Computed values

| Crystal | Symmetry | Theory | Result |
|---|---|---|---|
| B$_2$Ba$_2$FeO$_6$ | P$\bar{1}$ | HSE06 | calculated band gap 4.06 eV |
| potassium cerium manganese selenide (K$_4$Ce$_3$MnSe$_8$) | R$\bar{3}$m | r²SCAN+rVV10 | mean Bader basin volume (K) 21.5 Å³; mean Bader basin volume (Ce) 20.5 Å³; mean Bader basin volume (Mn) 14.1 Å³; mean Bader basin volume (Se) 38.5 Å³ |
| B2 RuV | - | r2SCAN | log moment slope with log volume 3.39; hydrostatic bulk modulus 247 GPa |
| cesium rubidium neptunium sulfide (CsRb$_3$Np$_2$S$_6$) | C2/m | r²SCAN+rVV10 | energy above hull 44 meV/atom; cohesive energy 4.31 eV/atom; density 4.77 g/cm³; formation energy with spin-orbit coupling -1.675 eV/atom |
| LaCu5 | F-43m | r2SCAN | states at the Fermi level 0.40 per eV per atom |
| barium tin telluride (Ba$_2$SnTe$_3$) | C2/c | r²SCAN+rVV10 | shear modulus 15.4 GPa; Young's modulus 39.7 GPa; Poisson ratio 0.29; density 5.35 g/cm³; hydrostatic bulk modulus 31.4 GPa; universal anisotropy index 4.0 |
| intermetallic Sc$_4$Co$_2$Au | R$\bar{3}$m | r2SCAN | states at the Fermi level per eV per atom of its element (Sc 3d) 0.45; states at the Fermi level per eV per atom of its element (Co 3d) 0.22; states at the Fermi level per eV per atom of its element (Au 5d) 0.029 |
| intermetallic SrCa$_2$Cu | Cmcm | r2SCAN | colour CIELAB (L*) 88; colour CIELAB (a*) -4; colour CIELAB (b*) 13; colour CIELAB (C*) 13 |